Calculated properties

When Sb on Si's site near the interface of nitrided SiO2 on the polar faces of 4H-SiC (3.1 Å inside 4H-SiC at interface 1 with nitrided SiO2 (Si face, (0001))) is calculated with r2SCAN (remark: one site in one model; one charge is only metastable; the same calculation in HSE06 missed its lab check), the E_t − E_v (0/-1), 4H-SiC is 2.62 eV.